{"formula": "NbWS2Te2", "sg": "P-6m2", "case": "Re substituting for W, 1 in 4", "xc": "optB88-vdW", "remark": "doubtful: the cells may differ in a second way, such as a distortion that only some of them made, so their differences needn't come from the stated change", "density of states within about 0.4 eV of the Fermi level [states/eV per atom]": 0.608}
{"formula": "monoclinic BeGeAsP", "sg": "Pm, no. 6", "xc": "GGA-PBEsol", "density of states within about 0.4 eV of the Fermi level [states/eV per atom]": 0.071}
{"formula": "PbGe", "sg": "F-43m", "case": "Bi substituting for Pb, 25% Bi", "xc": "r2SCAN meta-GGA", "density of states within about 0.4 eV of the Fermi level [states/eV per atom]": 0.250}
{"formula": "rhombohedral BAlSb₂", "sg": "R3m, no. 160", "case": "neutral point defect Cuᵢ, calculated in a cell of 28 atoms", "xc": "DFT-LDA", "density of states within about 0.4 eV of the Fermi level [states/eV per atom]": 0.156}
{"formula": "NbMoAl10", "sg": "R-3", "case": "Zn substituting for Al (next to 9 Al and 3 Nb), 10% Zn", "xc": "GGA-PBEsol", "density of states within about 0.4 eV of the Fermi level [states/eV per atom]": 0.404}
{"formula": "inverse spinel triiron tetraoxide", "case": "point defect Cr_{Fe} (6-fold site), 1/12 substitution", "xc": "GGA-PBEsol", "density of states within about 0.4 eV of the Fermi level [states/eV per atom]": 0.485, "spin polarisation near the Fermi level [%]": -59.65, "net spin moment of the cell [μB]": 14, "largest spin moment on one atom [μB]": 3.478}
{"formula": "A15 Nb3Sn", "sg": "Pm-3n", "xc": "r2SCAN meta-GGA", "remark": "doubtful", "density of states within about 0.4 eV of the Fermi level [states/eV per atom]": 1.023}
{"formula": "monoclinic Cd₃Os₄Si₃", "sg": "C2/m, no. 12", "case": "neutral point defect Va_{Si} (next to 2 Cd, 5 Os and 5 Si), calculated in a cell of 30 atoms", "xc": "GGA-PBEsol", "density of states within about 0.4 eV of the Fermi level [states/eV per atom]": 0.676}